compound & method & remark & migration barrier of the pair of substitutional Nb and a vacancy on Ru sites (along [1-210]) [eV] & migration barrier of the pair of substitutional Nb and a vacancy on Ru sites (along [10-1-1]) [eV] \\
\hline
Nb diffusion along the (10-12)[1-210] symmetric tilt grain boundary in hcp Ru & RPBE & the same calculation in r2SCAN missed its lab check & 2.22 & 2.79 \\